Simulation summary

compound, symmetry, system, method, remark, ΔE_f [eV]
hexagonal HfMo2N3, P6322, "neutral antisite Hf on the Mo sublattice (site 2 of 2), 36-atom cell, from the pure elements", HSE, doubtful: it includes the strain energy of another functional's geometry, -2.19
orthorhombic RhNi4CuAl6, Amm2, "neutral Ni vacancy defect (site 1 of 4), 24-atom cell, from the pure elements", HSE, doubtful: it includes the strain energy of another functional's geometry, 1.38